compound & space group & method & ΔH$_{mix}$ relative to FePTe (P21/c) and FeAsTe (P21/c) [meV per atom] \\
\hline
triclinic Fe$_2$AsPTe$_2$ & P$\bar{1}$ & r2SCAN+rVV10 & 6.703 \\